Computed values

SG4 predicts that the (110) surface of Mg5Ag4Cu (space group P4/mmm) (9.1 Å film) has a work function of 3.95 eV.
r²SCAN gives a (101) film of WTi₂Si₂ (thickness ≈ 11 Å, indices referred to the ordered cell, Zr substituted for the outermost Ti) a work function of 3.59 eV.
r²SCAN+SOC predicts that the (112̄0) surface of Cu₂LaSrSb₂ (space group P3̄m1) (t_film = 6.6 Å) has a work function of 3.29 eV.
HSEsol predicts that the (101̄0) surface of CuNiSr₂ (space group P6₃/mmc) (t_film = 10.8 Å) has a work function of 2.97 eV.
PBEsol gives the (010) surface of ruthenium monoboride (space group Immm) (t_film = 12.3 Å) a work function of 5.57 eV.
r²SCAN predicts that the (001) surface of MgCo4Ge6 (space group I-42m) (12.9 Å film) has a work function of 5.02 eV.
TASK gives the (110) surface of NbPt2 (space group I4/mmm) (4.8 Å film) a work function of 4.31 eV.
HSE06 gives a (100) film of NiPt₂W (approximately 10 Å in thickness, {110}-oriented in the parent tetragonal frame, manganese in place of the outermost nickel) a work function of 5.01 eV.
HSE06 predicts that the (010) surface of YNiGa (space group Pnma) (4.2 Å film) has a work function of 2.86 eV.
PBEsol predicts that the (010) surface of Sr2HfBiO6 (space group P21/c) (8.9 Å film) (remark: doubtful: a missing or small moment may come from starting with too little spin, or none) has a work function of 5.41 eV.
vdW-DF2 predicts that the (001) surface of MoW₂ (space group Cmcm) (t_film = 11.1 Å) has a work function of 4.92 eV.
LDA gives the (010) surface of Al₂Ga₄Ca₃ (space group C2/m) (t_film = 8.8 Å) a work function of 3.93 eV.
HSEsol predicts that the (101̄0) surface of GaNi₂La (space group P6₃/mmc) (t_film = 14.4 Å) has a work function of 3.35 eV.
r²SCAN predicts that a (001) film of Sc₃Se (approximately 8 Å thick, with Al on the outermost Sc sites) has a work function of 4.03 eV.
r²SCAN+rVV10 gives the (010) surface of Sc4CoSb (space group C2/c) (12.2 Å film) a work function of 3.48 eV.
PBEsol predicts that the (112̄0) surface of TaTiC (space group P3m1) (t_film = 6.1 Å) has a work function of 3.44 eV.